{"compound": "SrN6", "space_group": "Fddd, No. 70", "method": "MN12-SX", "calculated band gap [eV]": 4.97}
{"compound": "MoRh", "space_group": "P2/m", "method": "PBEsol", "remark": "without LO-TO splitting", "top optical phonon [cm-1]": 247}